Calculated properties

bare (111)-oriented iridium surface, surface Ir atom (bonded to 9 Ir, and to F of the adsorbate; level with the adsorbate-free surface's top heavy atom; one of 3 alike) beside reacted ClF3 (split into Cl (on Ir) and 3 × F (on Ir)), coverage 0.98 per nm² by RPBE ΔSCF on r²SCAN+rVV10 geometries (remark: its lab check passed, but had no case like this; other products may be lower) -> EB(Ir 4f7/2) (EF = 0, calibrated to one experimental line) 60.93 eV, Ir 4f7/2 CLS relative to the substrate component 0.13 eV